First-principles data

## fcc Rh Σ9 (221)[1-10] symmetrical tilt grain boundary containing Mg, solute coverage 1.15 atoms/nm²
r²SCAN results
remark: this method missed its lab check
segregation energy from its most stable site in bulk Rh (negative if bound) (most stable site): -0.18 eV

## gaseous IrF(CO), name: carbonylfluoroiridium
binary-encounter-Bethe (BEB) theory on G0W0 levels//ωB97X-D3(BJ) results
remark: not checked against measurements
peak total electron-impact ionization cross section: 10.4 Å²
electron energy at the peak of the ionization cross section: 88 eV

## initially clean Cu2O(111) with 7.3 adsorbed HBr molecules per nm², periodic surface cell, 1.24 nm² in area
r2SCAN+rVV10 results
remark: a rebuilt layer, which a real surface needn't reach
mean Bader charge before the modification (surface O bonded to 1 H of the added atoms): -1.10 e
mean Bader charge after the modification (surface O bonded to 1 H of the added atoms): -1.18 e
mean length of the intact back bonds to Cu before the modification (surface O bonded to 1 H of the added atoms): 1.821 Å
mean length of the intact back bonds to Cu after the modification (surface O bonded to 1 H of the added atoms): 1.924 Å

## 4H-carborundum, Hg incorporated on the Si sublattice, 4H polytype, charge -1, spin 1/2, on the hexagonal site of Si, about C1 symmetry, nucleus: C with 4 Si at 1.87 to 1.89 Å, 6.41 Å from the atom with the most spin
HSE results
principal ¹³C hyperfine value (smallest in size): 2.99 MHz
principal ¹³C hyperfine value (middle in size): 3.07 MHz
principal ¹³C hyperfine value (largest in size): 21.4 MHz
core-polarization part of the isotropic ¹³C hyperfine coupling: -6.92 MHz